DFT results

PBEsol + Landauer transport run on Cu substituting for Al at the (101)[010] symmetric tilt grain boundary in θ-CuAl2, 1.08 solute atoms per nm² (remark: the same calculation in r2SCAN missed its lab check on pure metals' clean boundaries; a lower structure of the clean boundary exists; may not be converged) finished: specific resistance added to the clean boundary's = -0.032 fΩ m², specific resistance = 0.606 fΩ m², mean electron reflection probability = 38.0 %, Landauer conductance per area = 0.6272 ×10¹⁵ S/m²
optB88-vdW//rev-vdW-DF2 run on *SiH4 → *SiH3 + *H on Mo(110) predosed with chlorine to 8.9 atoms nm⁻², 1.12 nm² cell (remark: not checked against measurements; an adsorbed state may be short-lived; it may split as it lands; the layer rearranges into a higher form than its reference, and a lower one may exist) finished: reaction energy (each species adsorbed separately) = 0.44 eV
LAK on r2SCAN geometries run on amorphous In-Ga-Zn oxide (In:Ga:Zn = 2:2:1), O atom (bonded to 2 In and 1 Ga; 2.99 Å from the defect) at interstitial H (charge -1; as H on metal; nearest metals Ga at 1.8 Å, In at 1.9 Å, Ga at 2.8 Å, In at 3.1 Å and In at 3.3 Å) (remark: such values missed their lab check; a learned potential made the glass; usually not the lowest form at this charge) finished: quadrupole coupling C_Q of ¹⁷O = 4.46 MHz
ωB97M-V//ωB97X-D3(BJ) run on S⁻ formation from gaseous WSCl2 by electron-induced ion-pair dissociation, leaving WCl2⁺ (remark: not checked against measurements; a ground state's spin is unsure) finished: thermochemical threshold energy at 0 K = 11.36 eV
r2SCAN+rVV10//rev-vdW-DF2 run on loss of one H atom from adsorbed SiHF2 to the surface, forming SiF2* and H*, on Si-terminated WSi2(112) in the tetragonal phase (remark: not checked against measurements) finished: reaction energy (each species adsorbed separately) = -0.40 eV
rev-vdW-DF2 run on Zn in place of one Rh atom 3.3 Å below the Si-terminated MnP-type RhSi(011) surface, axes b < a < c finished: height of Zn above the clean surface's top atoms = -3.18 Å, displacement of Zn from the lattice site = 0.15 Å, distance from Zn to the nearest Si = 2.50 Å, distance from Zn to the nearest Rh = 2.74 Å, Bader charge of Zn = 0.29 e, largest displacement of a host atom = 0.25 Å
DD-PBE0 on HSE06 geometries run on corundum (alumina), vacancy on the O sublattice complexed with a vacancy on the O sublattice, charge +1, spin 1/2, about Ci symmetry finished: net spin on all the Al atoms = 0.71 electrons, net spin on all the O atoms = 0.29 electrons
DD-r2SCAN run on beta-Si3N4 in P63/m, O on N's site, on the N site with 3 Si neighbours at a mean 1.73 Å, net spin 1 μB at charge 0 and 0 μB at charge -1 (remark: one charge is never the lowest (negative U)) finished: transition level above valence band (0/-1) = 4.49 eV, transition level below conduction band (0/-1) = 2.47 eV
r2SCAN on r2SCAN+rVV10 geometries run on Ru(0001) (clean surface), Cl atom (bonded to 3 Ru of the surface; one of 3 alike) of reacted GeCl4 (split into ClGe (on Ru) and 3 × Cl (on Ru)), coverage 0.99 per nm² (remark: other products may be lower) finished: Bader charge of Cl (ground state) = -0.46 e, Bader charge of Cl (with the core hole, counting its charge) = -0.02 e, adsorbate's gain of Bader electrons with the core hole (which overstates the charge transfer) = 0.64, range of the initial-state Cl 2p3/2 shifts over the like atoms (highest less lowest) = 0.08 eV
r²SCAN run on Si dangling bond (backed by two N and one O) with B in place of the Si near the interface of SiO2 on Si3N4, 0.7 Å into the amorphous Si3N4 from interface 2 (remark: one site in one model; not checked against measurements) finished: passivation reaction energy (negative if exothermic) exchanging atoms with α-rhombohedral B and Si (Fermi level at mid-gap of amorphous Si3N4) = -1.60 eV
r2SCAN+rVV10 run on a free-standing (001) film of 6 cation layers cut from polar orthorhombic (Pca21) HfO2, polar axis c, in-plane lattice relaxed, with areas as cut, with 1 × (OH⁻ added on the positive face and H⁺ added on the negative face) per 26 Å² cell (remark: not checked against measurements) finished: lower principal in-plane strain from the bulk's lattice (positive if tensile) = -1.64 %, higher principal in-plane strain from the bulk's lattice (positive if tensile) = 1.17 %, energy gained by relaxing the in-plane lattice = 11.6 meV per cation
r2SCAN ΔSCF run on amorphous oxide with a metal composition of In:Ga:Zn = 2:1:2, nearest metal to an H on metal at an O vacancy holding one H (charge +1) (remark: not checked against measurements; a learned potential made the glass) finished: scatter (1σ) of the core-level Ga 2p binding-energy shift (over 6 sites where that is Ga) = 0.11 eV